{"formula": "monoclinic manganese zinc chloride MnZnCl4", "sg": "C2/m", "case": "atomically thin sheet, 2 monolayers", "xc": "r2SCAN+rVV10", "maximum local spin moment [μB]": 4.459}